Within r2SCAN + Landauer transport, B at the Σ11 STGB (boundary plane (113), tilt axis [1-10]) in fcc Cu (interstitial solute, 1.18×10¹⁴ atoms/cm²) (remark: this method missed its lab check on pure metals' clean boundaries; may not be converged) is found to have a solute contribution to the specific grain boundary resistance of 0.0851 fΩ m², an area-specific resistance of 0.150 fΩ m², a mean electron reflectivity of 14.5 % and an area-normalised Landauer conductance, G/A of 0.9691 ×10¹⁵ S/m².

F_i in bcc Mo at the asymmetric Σ75 GB (3 -4 0)/(2 -11 10), 52.2° (site ranked 67 of 129 by stability with a machine-learned interatomic potential (1 = most stable), 0.67 solute atoms/nm²) was studied in PBEsol + Landauer transport (remark: the same calculation in r2SCAN missed its lab check on pure metals' clean boundaries), where its solute contribution to the specific grain boundary resistance equals 0.059 fΩ m², its area-specific resistance equals 0.966 fΩ m², its average reflection probability R for electrons incident from the (3 -4 0) grain equals 54.3 %, its average reflection probability R for electrons incident from the (2 -11 10) grain equals 53.7 % and its area-normalised Landauer conductance, G/A equals 0.5593 ×10¹⁵ S/m².

an O atom in an interstitial site of the asymmetric 86° (8 -9 1 5)/(4 -3 -1 -15) GB in hcp Ru (site ranked 2 of 143 by stability with a machine-learned interatomic potential (1 = most stable), 0.97 solute atoms/nm²) was studied in PBEsol + Landauer transport (remark: the same calculation in r2SCAN missed its lab check on pure metals' clean boundaries), where its solute contribution to the specific grain boundary resistance equals 0.032 fΩ m², its area-specific resistance equals 0.848 fΩ m², its average reflection probability R for electrons incident from the (8 -9 1 5) grain equals 55.2 %, its average reflection probability R for electrons incident from the (4 -3 -1 -15) grain equals 60.9 % and its area-normalised Landauer conductance, G/A equals 0.6847 ×10¹⁵ S/m².

Within PBEsol + spin-orbit coupling + Landauer transport, the C-decorated Σ9 (221)[1-10] symmetric tilt grain boundary in fcc Ir (interstitial solute, 1.13×10¹⁴ atoms/cm²) (remark: the same calculation in r2SCAN missed its lab check on pure metals' clean boundaries; may not be converged) is found to have a solute contribution to the specific grain boundary resistance of 0.031 fΩ m², an area-specific resistance of 0.703 fΩ m², a mean electron reflectivity of 56.8 % and an area-normalised Landauer conductance, G/A of 0.8087 ×10¹⁵ S/m².

Within PBEsol + Landauer transport, NiAl (CsCl structure) Σ3 (112)[1-10] STGB containing Cl substituted for Al (with 1.24 solute atoms per square nanometre) (remark: the same calculation in r2SCAN missed its lab check on pure metals' clean boundaries; may not be converged) is found to have a solute contribution to the specific grain boundary resistance of 0.151 fΩ m², an area-specific resistance of 0.432 fΩ m², a mean electron reflectivity of 31.2 % and an area-normalised Landauer conductance, G/A of 0.7228 ×10¹⁵ S/m².